Within RPBE on r²SCAN+rVV10 geometries, a ferroelectric Pca2_1 Hf₀.₅Zr₀.₅O₂(001) film sandwiched between Ta-terminated TaN(111) electrodes under short-circuit conditions (thickness 8 cation planes, ordered alloy, NaCl-type TaN strained to the film, abrupt single-domain model, cubic fluorite as the polarization reference, top interface with 1/2 additional F per outermost cation, polarization up (toward the top)) (remark: not checked against measurements; an electrode reconstructed; an electrode reconstructed in the reference capacitor; includes any change in the interface's reconstruction) is found to have an energy change from the stoichiometric interface (relative to F2 at 0 K, uncorrected) of -3.51 eV per F added.

Within PBEsol on r²SCAN+rVV10 geometries, a short-circuited Ru(0001)/HfO₂(111)/Ru(0001) capacitor with a polar Pca2_1 film (6 cation planes thick, hcp Ru strained to fit the film, abrupt single-domain model, polarization counted from cubic fluorite, with 1/2 F added for each outermost cation at its top interface, polarized away from the top interface) (remark: not checked against measurements; includes any change in the interface's reconstruction) is found to have an energy change from the stoichiometric interface (relative to F2 at 0 K, uncorrected) of -2.96 eV per F added.